[r2SCAN meta-GGA] moganite (SiO2) (C2/c): theoretical electronic band gap = 6.44 eV [experimental value: SiO2 (α-quartz, P3121): band gap 8.9 eV]
[r2SCAN meta-GGA] Al5W (P6_322), Sn_Al defect (site 1 of 3), 1 in 30: substitution energy = 1.71 eV
[HSEsol] (110) ordered LiBr0.5I0.5 surface (I-42d), 4.3 Å film: theoretical electronic band gap = 5.84 eV
[r2SCAN-L] In4Te3S (Fmm2) (remark: doubtful: the gap is so narrow that the bands may be inverted): harmonic mean of the directional hole effective masses = 0.339 m₀
[DFT (PBEsol)] Th3P4 (thorium(IV) phosphide) (I-43d), Si_P defect, 1 in 16: substitution energy = 2.00 eV
[PBEsol+DMFT] ordered Cs0.5Na1.5LaRuO6 (P-4m2): maximum long-time d-shell magnetic moment in the paramagnetic phase = 0.517 μB, max. d-shell μ_inst = 1.760 μB, quasiparticle mass enhancement factor m*/mb = 1.296
[HSE06 hybrid DFT] ordered Cd0.8Zn0.2S, thin (010)-oriented layer, about 10 Å thick ({110} on the underlying cubic axes), with O for the outermost S: theoretical electronic band gap = 2.05 eV
[r2SCAN meta-GGA] In2IrMg4Pt (P-6m2): DOS near EF (about ±0.2 eV) = 0.486 states/eV per atom
[r2SCAN meta-GGA] LaPd2Zr, thin (110)-oriented layer, about 7 Å thick (on the ordered crystal's own axes), with Lu for the outermost La: electron work function = 3.59 eV
[PET-OMat-S (machine-learned potential)] D019 Ir3W, In_W defect, 1 in 6: substitution energy = 1.31 eV
[HSE06 hybrid DFT] (101) Fe4NiPt5 surface (P4/mmm), 10.6 Å film: DOS near EF (about ±0.2 eV) = 0.337 states/eV per atom, degree of spin polarisation around EF = -27.08 %
[HISS] Ni3CuAl2 (Cmmm): DOS near EF (about ±0.4 eV) = 0.276 states/eV per atom
[PET-OMat-S (machine-learned potential)] BaPd2Al (R-3m), neutral Pd-on-Al antisite, 52-atom cell, from the pure elements: formation energy E_f = 0.86 eV
[HISS] (0001) Cs2I6Th surface (P-3m1), 13.7 Å film: theoretical minimum direct band gap = 4.480 eV
[rev-vdW-DF2] ordered In0.5Ga2.5S4 (P2/m): volume = 19.3 Å³ per atom
[r2SCAN meta-GGA] (110) GaIr4Sc5 surface (P4/mmm), 6.8 Å film: surface formation energy = 1.76 J m⁻²
[HSE06 hybrid DFT] (010) Co2Ga3La3 surface (C2/m), 6.5 Å film: theoretical electronic band gap = 0.00 eV
[PBEsol+DMFT] V2TiMoS8 (Pmm2): maximum long-time d-shell magnetic moment in the paramagnetic phase = 0.667 μB, max. d-shell μ_inst = 1.833 μB
[DFT (PBEsol)] Co3IrMoNi3 (P-4m2), Pt_Ni defect (next to 4 Co, 4 Ir and 4 Ni), 1 in 12: substitution energy = -0.01 eV
[PET-OMat-S (machine-learned potential)] ZrTaTiWC4 (Cm): shear modulus (VRH average) = 178.4 GPa, isotropic Young's modulus in the Voigt–Reuss–Hill (VRH) scheme = 441.0 GPa, ω_max(Γ) of the simulation cell = 705.8 cm^-1, ΔE_mix vs. C2/m ZrTi2WC4 and C2/m ZrTa2WC4 = -17.05 meV/atom, Poisson's ratio (Voigt–Reuss–Hill average) = 0.236, polycrystalline longitudinal elastic wave velocity vl = 7.094 km/s
[DFT (PBEsol)] Pb4SeSnTe4 (I4mm), V_Te[0] defect (site 1 of 4), 30-atom cell, from the pure elements: formation energy E_f = 1.95 eV
[HSE06 hybrid DFT] ordered Mg0.4Hg0.6Te0.3S0.5Se0.2 (C2): formation energy = -0.66 eV atom⁻¹
[r2SCAN meta-GGA] Co3Ni3PdPt (Fmmm): mass density = 11.34 g/cm³, average distance from each atom to its closest neighbor = 2.531 Å, length of lattice vector a = 7.103 Å, cell length b = 7.432 Å, unit cell dimension c = 14.53 Å, mean nearest-neighbour (NN) distance of platinum for a coordination number of 12 = 2.569 Å
[HSE06 hybrid DFT] Al4CuNi2 (R3m), Cu_Ni[0] defect (next to 3 Al, 3 Cu and 6 Ni), 28-atom cell, from the pure elements (remark: doubtful: it includes the strain energy of another functional's geometry): formation energy E_f = 0.13 eV
[DFT (PBEsol)] Al2CaZn4 (I4/mmm), N_i[0] defect, 28-atom cell, from the pure elements: formation energy E_f = -0.49 eV
[HSE12s+SOC] ordered SiS1.5Se0.5 (Cm), O_S defect (site 1 of 3), 6.67% O: theoretical width of the largest electronic gap close to EF = 3.830 eV, theoretical highest occupied to lowest unoccupied eigenvalue gap = 3.830 eV
[TM] (100) Al3N4Ti surface (I4/mmm), 10.3 Å film: DOS near EF (about ±0.2 eV) = 0.330 states/eV per atom
[r2SCAN meta-GGA] ScFe2Pt9 (P4/mmm), Co substituting for Pt (site 4 of 4), 11.1% Co (remark: not the ground state): length of lattice vector a = 3.886 Å, unit cell dimension c = 11.74 Å, average bond length at the dopant site (12 nearest neighbors) = 2.737 Å, relative variation of the volume per atom = -1.937 %
[r2SCAN meta-GGA] NbAs2 (niobium diarsenide) (C2/m), (100) surface, 12.2 Å film: surface formation energy = 1.55 J m⁻²
[DFT (PBEsol)] Au4Y (C2/m), Ag_Au defect, 1 in 24: DOS near EF (about ±0.4 eV) = 0.275 states/eV per atom
[DFT (PBEsol)] AgBi2F8 (C2/m), (110) surface, 10.5 Å film: DOS near EF (about ±0.2 eV) = 0.286 states/eV per atom
[optPBE-vdW] AgPt3Sc4 (R-3m), H_i[0] defect, 32-atom cell, from the pure elements (remark: doubtful: it includes the strain energy of another functional's geometry): formation energy E_f = 0.22 eV